Computed values

* Ru(0001) with 4.0 Cl/nm² on the terrace, etch step *RuO2 + *Cl → RuO2Cl(g) (the Ru is an adatom, and takes Cl from the terrace), 1.01 nm² surface cell: r²SCAN+rVV10 (remark: not checked against measurements) ΔE_rxn before desorption of the products 0.60 eV, reaction energy to the adsorbed product in its most stable configuration found 0.46 eV